First-principles data

At the MS-PBEl level, Ga2Bi2SrO7 (No. 155) (constrained to the SrBi2Al2O7 lattice) shows a calculated band gap of 3.37 eV. At the HSE level, ordered Hf1.5Zr0.5Sb (No. 12) shows a volume of 22.0 Å³/atom. According to GGA-PBEsol, RbKAgTiOF5 (Imm2) has a volume of 16.1 Å³/atom. According to HSE, ordered GaP0.6Sb0.4 (No. 160) (+3% biaxial strain in (11-20), no Poisson relaxation) has a calculated band gap of 0.00 eV. At the HSE level, Sn4Rh4CaSr3 (No. 107) shows an energy of formation of -0.74 eV/atom. At the r2SCAN+D3(BJ)-ATM level, ZrNb2N3 (R32) shows a density of states within about 0.4 eV of the Fermi level of 0.327 states/eV per atom. At the HSE level, CdZr2C (No. 194) (constrained to the Zr2InC lattice) shows a calculated band gap of 0.00 eV. At the r2SCAN+D3(BJ) level, WVO5 (No. 85) (remark: doubtful) shows a hole mass (harmonic mean over directions) of 3.006 m_e. According to optB88-vdW, TaAu3SeTe3 (No. 160) has a volume of 30.8 Å³/atom. According to HSE, AlGa2InAs4 (No. 82) has a calculated band gap of 1.44 eV. According to r²SCAN, CuFeSr2O6 (No. 148) has a density of states within about 0.2 eV of the Fermi level of 0.351 states/eV per atom, a spin polarisation near the Fermi level of -71.04 % and a largest spin moment on one atom of 2.520 μB. According to MACE-MPA-0 (machine-learned potential), CaZnHf2O6 (Imm2) has an energy of formation of -3.11 eV/atom.